| Formula | Case | Method | Remark | Result |
|---|---|---|---|---|
| gaseous [AlH3]2 | name: aluminium trihydride dimer | B2GP-PLYP-D3(BJ)//ωB97X-D3(BJ) | - | IE_v 11.03 eV; adiabatic ionization potential 9.63 eV |
| substrate-free (001) film of beta-Ga$_2$O$_3$ (C2/m) made up of 6 cationic layers | indexed with a = 12.2 Å, b = 3.0 Å, c = 5.8 Å, (2×1) slab, each surface with 1 adsorbed H$_2$O per 37 Å² | one-shot HSE06 on r²SCAN+rVV10 orbitals and geometries | this method missed its lab check; sensitive to the arrangement of H; the k-mesh can miss a band edge | ionization energy (IE) from the bulk VBM to the mean vacuum level of the two faces 7.97 eV |
| electron-induced heterolysis MoF$_2$(NH$_2$) → MoF$_2$⁺ + NH$_2$⁻ in the gas phase | - | CCSD(T)//ωB97X-D3(BJ) | not checked against measurements | thermochemical threshold at 0 K 11.89 eV |
| amorphous indium-gallium oxide (1:1 In:Ga) | Ga atom (bonded to 5 O at 1.88 to 2.09 Å) (the lower in coupling of 2 such), non-defective cell, melt-quench realization 1 | LAK on r²SCAN geometries | such values missed their lab check; a learned potential made the glass | ⁷¹Ga C_Q -19.3 MHz |
| adsorbed SiHCl$_2$ on Ru(0001) | - | optB88-vdW//rev-vdW-DF2 | the same calculation in rev-vdW-DF2 missed its lab check | E$_{form}$ (ref. HCl(g), SiH$_4$(g), H$_2$(g)) -3.93 eV |
| gaseous AuCl(PMe3) | name: chloro(trimethylphosphine)gold | PBE0-D3(BJ)//ωB97X-D3(BJ) | not checked against measurements; the ion is at best metastable; a dipole-bound anion wouldn't show in this basis | adiabatic EA (anion relaxes to weakly associated fragments) -0.64 eV |
| Ruddlesden-Popper form of Ba$_3$Zr$_2$O$_7$ | (001) film at -2% biaxial strain, space group Ccce, the ideal Ruddlesden-Popper cell's axes a ≤ b | LDA | the same calculation in PBEsol on the r2SCAN+rVV10 structure missed its lab check | ε$_∞$,aa 4.68; ion-clamped dielectric constant along b 4.68; c-axis electronic dielectric constant 4.73 |
| SiH3I adsorbed on Ni-terminated δ-Ni2Si(100) (axes b < a < c) | - | rev-vdW-DF2 | - | ΔZPE_ads -0.04 eV; adsorbate net charge from Bader charge analysis 0.03 e; change in work function due to adsorption of one adsorbate per 1.05 nm² -0.35 eV; largest harmonic frequency of the adsorbed species 2147 cm-1 |